When CdHgSe2 in P3m1 (-0.5% biaxial strain in the (0001) plane) is calculated with r2SCAN meta-GGA, the strain along the (0001) plane normal is 0.453 %.

When alpha-Ti in P63/mmc (+1.6% biaxial strain in the (0001) plane) is calculated with DFT (PBEsol), the strain along the (0001) plane normal is -1.310 %.

We ran r2SCAN meta-GGA on SnSi7C8 in P3m1 (+0.8% biaxial strain in the (0001) plane) and found that its strain along the (0001) plane normal is -0.155 %.

When MoSSe3Ta in P3m1, no. 156 (+1% biaxial strain in the (0001) plane) is calculated with PBE+D3(BJ), the strain along the (0001) plane normal is -0.296 %.

We ran DFT (PBE) on AlGa3N3P in P3m1, no. 156 (+0.75% biaxial strain in the (0001) plane) and found that its strain along the (0001) plane normal is -0.357 %.

When AlGa2InSe6 in R3, no. 146 (+0.8% biaxial strain in the (0001) plane) is calculated with DFT (PBEsol), the strain along the (0001) plane normal is -0.588 %.

We ran DFT (PBE) on Na2NbO6Ta in R3, no. 146 (-2% biaxial strain in the (0001) plane) and found that its strain along the (0001) plane normal is 1.224 %.

We ran DFT-LDA on AlGaO3 in R3c, no. 161 (+3.6% biaxial strain in the (0001) plane) and found that its strain along the (0001) plane normal is -2.235 %.

When Hf2Se3Te3Zr in P3m1, no. 156 (-1% biaxial strain in the (0001) plane) is calculated with PBE+D3(BJ), the strain along the (0001) plane normal is 0.406 %.

We ran DFT (PBEsol) on alpha-germanium nitride (-2.4% biaxial strain in the (0001) plane) and found that its strain along the (0001) plane normal is 1.677 %.

We ran r2SCAN+D3(BJ) on SeTeW in P-3m1, no. 164 (+1% biaxial strain in the (0001) plane) and found that its strain along the (0001) plane normal is -0.450 %.

We ran PBE+D3(BJ) on Hf2SSe2Te in P3m1, no. 156 (+2.4% biaxial strain in the (0001) plane) and found that its strain along the (0001) plane normal is -1.232 %.